[r²SCAN+DMFT at 600 K with no U on the anions, paramagnetic, at long wavelengths] Ni7GeO12 in C2, No. 5: long-wave refractive index by DMFT = 3.56
[r²SCAN+rVV10] CsDyCdTe3(0 4 1) surface in Cmcm, No. 63: surface energy = 0.40 J/m2
[r2SCAN] Li2Hg(10-11) surface in P6_222, No. 180: work function = 2.77 eV
[Meep, on r²SCAN with the gap of HSE06] Ba16ScGa7Nb8O48 in Fm-3m, No. 225: wire-grid extinction ratio at 193 nm = 41.7 dB, wire-grid transmittance at 193 nm = 28 %
[r2SCAN] Pt5P5HS5Cl2(7 1 0) surface in Cc, No. 9: surface energy = 0.73 J/m2
[PBE0] LiCaPO4 in P31c, No. 159: net moment = 0.00 μB/atom
[Boltzmann equation in PET-MAD, on a structure that the potential relaxed and DFT didn't] CsCuO in Cmcm, No. 63, temperature: 300: share of the lattice thermal conductivity that is tunnelling between modes at 300 K by the Boltzmann equation in a learned potential = 9.45 %, share of the heat-carrying phonons' scattering that is by four-phonon collisions at 300 K by the Boltzmann equation in a learned potential = 19.1 %, free path beyond which half of the heat is carried at 300 K by the Boltzmann equation in a learned potential = 3.6 nm, lattice thermal conductivity along a at 300 K by the Boltzmann equation in a learned potential = 0.87 W/(m K), lattice thermal conductivity along b at 300 K by the Boltzmann equation in a learned potential = 0.60 W/(m K), lattice thermal conductivity along c at 300 K by the Boltzmann equation in a learned potential = 2.15 W/(m K)
[HSE06] Cs4Hg3ZnGa4Te12 in C2/c: calculated least direct gap = 1.81 eV
[phonons alone in r²SCAN, at 300 K] Ni3Be4Si2 in R3m, No. 160: mean free path of electrons at 300 K in r2SCAN = 12.3 nm
[r2SCAN] CrSi12As6(01-15) surface in R-3, No. 148: work function = 4.82 eV
[r2SCAN] CuIn2Se3Cl in Cm, No. 8: calculated Kane energy of the transition across the least direct gap = 1.45 eV
[HSE06] GaN5 in Cm: net moment = 0.00 μB/atom
[r2SCAN] YRu2 in Fd-3m, No. 227 (remark: the magnetic order is undecided): net moment = 0.11 μB/atom
[DD-r²SCANH with spin-orbit coupling] RaPbF6 in R-3, No. 148: excess of the least direct gap over the band gap by DD-r2SCANH = 0.22 eV
[r2SCAN] Mo2Tc5Ge2 in I4/mmm: energy of formation = -0.06 eV/atom
[r²SCAN, quasi-harmonic to first order] BeSiN2 in P-4m2, No. 115: thermal expansion along c at 300 K by r2SCAN = 3.9 10⁻⁶/K
[r2SCAN] CuIn3S4 in R3m, No. 160: volume = 21.7 Å³/atom
[r2SCAN] 6H-GaP(21-30) surface: surface energy = 0.97 J/m2; vs expt.: GaP (F-43m): surface energy = 0.94 J/m² ((110) face, fracture energy, fracture experiments)
[r²SCAN+D4] RhAsSe(2 1 0) surface in P2_13, No. 198: surface energy = 1.67 J/m2
[vdW-DF3-opt2] GaSe in P-6m2: net moment = 0.00 μB/atom
[r²SCAN's bands fitted to HSE06's (with spin-orbit coupling)] alpha-As4S4: band gap of the bands used, in HSE06 with spin-orbit coupling, negative for an overlap = 2.54 eV
[r2SCAN] LuTaP2(10-13) surface in P6_3/mmc, No. 194: surface energy = 1.69 J/m2
[r²SCAN+rVV10] BaPtBi in P-6m2: net moment = 0.00 μB/atom
[r2SCAN] RbB18N18(N3) in Pm, No. 6: energy of formation = -1.25 eV/atom